Calculated properties

Ti2NiCo3 [Amm2] / EAM (force field) (remark: without LO-TO splitting) / top zone-centre optical mode: 328 1/cm
SnGeSi6 [P-42m], at 6 GPa / GGA-PBEsol / unit-cell parameter a: 5.477 Å / c-axis lattice parameter: 5.481 Å / crystal density: 3.635 g cm⁻³ / mean nearest-neighbour distance: 2.350 Å
Pb2NaRbI6 [P4/mmm] / DFT-LDA / directional harmonic mean hole mass ⟨1/m_h*⟩⁻¹: 0.092 mₑ
zinc blende SiGe [F-43m] / GFN1-xTB (tight binding) / computed E_g (direct): 1.858 eV